Computed values

[r2SCAN+rVV10] Ag/NiAl(110) (single adatom, bare surface): nearest-neighbour distance to Ni at the preferred adsorption site = 2.54 Å, adatom z coordinate at its ground-state site, with the clean surface's topmost atom at z = 0 = 1.85 Å, atoms-in-molecules (AIM) charge at the lowest-energy site = -0.20 e, Hirshfeld spin moment (absolute value) of the adsorbed atom at its global-minimum adsorption site = 0.00 μ_B